Computed values

Cs8AuTl3In8 in R-3c, no. 167, temperature: 300; DFT-r2SCAN; lattice thermal conductivity along c at 300 K by the Boltzmann equation in r2SCAN 0.17 W/(m K)
Cs5GeSbAs2 in Pnma, no. 62, temperature: 300; DFT-r2SCAN; lattice thermal conductivity along c at 300 K by the Boltzmann equation in r2SCAN 0.22 W/(m K)
GaAlSi2Se2 in P-3m1, no. 164, temperature: 300; r²SCAN+D4; lattice thermal conductivity along c at 300 K by the Boltzmann equation in r2SCAN 0.94 W/(m K)
ZnInAl3As4Se in R3m, no. 160, temperature: 300; DFT-r2SCAN; lattice thermal conductivity along c at 300 K by the Boltzmann equation in r2SCAN 9.86 W/(m K)
Pr2Pt2O7 pyrochlore, temperature: 300; r²SCAN+rVV10; lattice thermal conductivity along c at 300 K by the Boltzmann equation in r2SCAN 15.67 W/(m K)
Tm3O4F in R-3m, no. 166, temperature: 300; DFT-r2SCAN; lattice thermal conductivity along c at 300 K by the Boltzmann equation in r2SCAN 2.59 W/(m K)
Zn2SeS in R3m, no. 160, temperature: 300; DFT-r2SCAN; lattice thermal conductivity along c at 300 K by the Boltzmann equation in r2SCAN 16.55 W/(m K)
RhSbTe in P2_13, no. 198, temperature: 300; DFT-r2SCAN; lattice thermal conductivity along c at 300 K by the Boltzmann equation in r2SCAN 16.40 W/(m K)
CuGe2P3 in Cc, temperature: 300; DFT-r2SCAN; lattice thermal conductivity along c at 300 K by the Boltzmann equation in r2SCAN 37.22 W/(m K) [measured: CuGe2P3 (phase not stated): thermal conductivity 3.76 W/(m K) (300 K)]
WMoS4 in Pmma, no. 51, temperature: 300; r²SCAN+rVV10; lattice thermal conductivity along c at 300 K by the Boltzmann equation in r2SCAN 74.56 W/(m K)
Cs2NiSe16 in P-4b2, no. 117, temperature: 300; r²SCAN+rVV10; lattice thermal conductivity along c at 300 K by the Boltzmann equation in r2SCAN 0.21 W/(m K)
LuBeAsTe in P3m1, no. 156, temperature: 300; DFT-r2SCAN; lattice thermal conductivity along c at 300 K by the Boltzmann equation in r2SCAN 8.21 W/(m K)
Cs4GaAlBi4 in P21/m, temperature: 300; DFT-r2SCAN; lattice thermal conductivity along c at 300 K by the Boltzmann equation in r2SCAN 0.35 W/(m K)
CsIO3 in R3m, temperature: 300; DFT-r2SCAN; lattice thermal conductivity along c at 300 K by the Boltzmann equation in r2SCAN 1.02 W/(m K)
Li3Lu6Ag3Mg20S32 in R32, temperature: 300; DFT-r2SCAN; lattice thermal conductivity along c at 300 K by the Boltzmann equation in r2SCAN 1.52 W/(m K)
Al2PN in I-42d, no. 122, temperature: 300, grain: 20; DFT-r2SCAN; lattice thermal conductivity along c at 300 K by the Boltzmann equation in r2SCAN 66.84 W/(m K)
ZnBe2Se3 in Imm2, no. 44, temperature: 300, grain: 20; r²SCAN+rVV10; lattice thermal conductivity along c at 300 K by the Boltzmann equation in r2SCAN 23.33 W/(m K)
HfPtSi in F-43m, temperature: 300; DFT-r2SCAN; lattice thermal conductivity along c at 300 K by the Boltzmann equation in r2SCAN 22.87 W/(m K)
CsZnAlAs2 in I-4m2, no. 119, temperature: 300; DFT-r2SCAN; lattice thermal conductivity along c at 300 K by the Boltzmann equation in r2SCAN 1.31 W/(m K)
Ag2ZnSnO4 in P2/m, no. 10, temperature: 300, grain: 50; DFT-r2SCAN; lattice thermal conductivity along c at 300 K by the Boltzmann equation in r2SCAN 16.06 W/(m K); share of the lattice thermal conductivity in r2SCAN at 300 K that is left in grains of 50 nm 47 %
wurtzite zinc oxide in P6_3mc, no. 186, temperature: 300; DFT-r2SCAN; lattice thermal conductivity along c at 300 K by the Boltzmann equation in r2SCAN 53.01 W/(m K); ratio of the lattice thermal conductivity to the linear expansion at 300 K in r2SCAN 11.63 MW/m [measured: thermal conductivity 54 W/(m K) (single crystal, along c, 300 K)]
ZnRh2Se4 in Fd-3m, no. 227, temperature: 300; r²SCAN+rVV10; lattice thermal conductivity along c at 300 K by the Boltzmann equation in r2SCAN 14.87 W/(m K)
K5AlO4 in Pbca, no. 61, temperature: 300; DFT-r2SCAN; lattice thermal conductivity along c at 300 K by the Boltzmann equation in r2SCAN 0.83 W/(m K)
Be2GeSiN4 in P-4m2, no. 115, temperature: 300; DFT-r2SCAN; lattice thermal conductivity along c at 300 K by the Boltzmann equation in r2SCAN 52.67 W/(m K)